Simulation summary

PBEsol, Reuss's bound at 300 K gives Ru2NbAl in Fm-3m a B_R (300 K, PBEsol) of 243 GPa.